- V2Al5 [P4/mbm], (100) surface, 4.5 Å film: PET-MAD-S 1.6 (machine-learned potential) surface energy 2.16 J/m2
- ScCoSi(010) slab [Pnma], 7.9 Å film: PET-OMat-S (machine-learned potential) surface energy 1.91 J/m2
- Li4AlTaO6 [Amm2], (010) surface, 5.2 Å film: SevenNet-0 (machine-learned potential) surface energy 0.48 J/m2
- LiAg3Cl4(100) slab [C2/m], 12.8 Å film: DFT (PBEsol) (remark: doubtful: it includes the strain energy of another functional's geometry) surface energy 0.22 J/m2
- ZnSiN2(11-20) slab [P3m1], 7.7 Å film: DFT (PBE) surface energy 0.95 J/m2
- ordered Zr0.5Ti0.5O2(100) slab [Pmn2_1], 7.8 Å film: DFT (PBE) (remark: doubtful: it includes the strain energy of another functional's geometry) surface energy 0.41 J/m2
- B1 PbTe(001) slab, 16.1 Å film: LAK (remark: doubtful: it includes the strain energy of another functional's geometry) surface energy 0.18 J/m2
- ilmenite-type ZnSnO3 [R-3], (0001) surface, 18.7 Å film: rigid-ion Morse (force field) surface energy 0.87 J/m2
- NbNiSi(110) slab [F-43m], 8.0 Å film: PET-OMat-S (machine-learned potential) surface energy 1.82 J/m2
- ordered Ta0.5Nb0.5Ga3(110) slab [Cmme], 9.2 Å film: MACE-MPA-0 (machine-learned potential) surface energy 1.16 J/m2
- wurtzite BN(10-10) slab, 6.6 Å film: PET-OMAD-S (machine-learned potential) surface energy 0.29 J/m2
- NiZnSb [F-43m], (110) surface, 8.3 Å film: MACE-MPA-0 (machine-learned potential) surface energy 0.79 J/m2
- Nb2Cr2CN(010) slab [P2_1/m], 6.1 Å film: PET-OMat-S (machine-learned potential) surface energy 2.68 J/m2
- WAlBi(100) slab [I4mm], 8.8 Å film: PET-MAD-S 1.6 (machine-learned potential) surface energy 1.46 J/m2
- Cd2Sn3O8(110) slab [C2/m], 10.9 Å film: DFT (PBEsol) (remark: doubtful: it includes the strain energy of another functional's geometry) surface energy 1.06 J/m2
- TiMoPt2Ni2 [Cm], (010) surface, 8.2 Å film: DFT-LDA (remark: doubtful: it includes the strain energy of another functional's geometry) surface energy 3.01 J/m2
- rock-salt YS [Fm-3m], (001) surface, 13.8 Å film: r2SCAN+rVV10 (remark: doubtful: it includes the strain energy of another functional's geometry) surface energy 0.80 J/m2
- MgAl(001) slab [Fd-3m], 4.2 Å film: MEAM (force field) surface energy 0.73 J/m2
- Si5C(11-20) slab [P3m1], 5.4 Å film: PET-OMAD-S (machine-learned potential) surface energy 0.99 J/m2
- ordered InSe0.5S0.5(100) slab [Pmn2_1], 8.1 Å film: AM05 (remark: doubtful: it includes the strain energy of another functional's geometry) surface energy 0.12 J/m2
- δ′-Ti2N(001) slab [I4_1/amd], 6.7 Å film: DFT (PBE) surface energy 1.89 J/m2
- TiGeSi(010) slab [Imm2], 3.5 Å film: DFT (PBE) surface energy 1.22 J/m2
- wurtzite GaSb(10-10) slab, 3.8 Å film: DFT (PBE) surface energy 0.33 J/m2
- ordered Ga0.8Al0.2P(100) slab [I-4m2], 3.9 Å film: DFT (PBE) surface energy 0.60 J/m2
- Cd2HgS2Se [P3m1], (11-20) surface, 6.4 Å film: DFT (PBE) surface energy 0.28 J/m2
- NaCl-type AgCl(001) slab, 8.2 Å film: DFT-LDA (remark: doubtful: it includes the strain energy of another functional's geometry) surface energy 0.34 J/m2
- HfNbN2 [Pmmn], (001) surface, 15.8 Å film: optB88-vdW (remark: doubtful: it includes the strain energy of another functional's geometry) surface energy 2.48 J/m2
- α-cristobalite SiO2(100) slab, 10.1 Å film: PBE+D3(BJ) (remark: doubtful: it includes the strain energy of another functional's geometry) surface energy 2.08 J/m2; vs observed: SiO2 (phase not stated): mean surface energy 0.287 J/m² (surface free energy in vacuo)
- hcp Lu(0001) slab, 21.9 Å film: PET-OMAD-S (machine-learned potential) surface energy 1.20 J/m2
- InSn(010) slab [C2/m], 6.6 Å film: optB88-vdW (remark: doubtful: it includes the strain energy of another functional's geometry) surface energy 0.39 J/m2
- Ga2AlP3(010) slab [Imm2], 11.7 Å film: PET-OMat-S (machine-learned potential) surface energy 0.74 J/m2
- hexagonal close-packed Rh(0001) slab, 15.2 Å film: DFT (PBE) (remark: doubtful: it includes the strain energy of another functional's geometry) surface energy 1.97 J/m2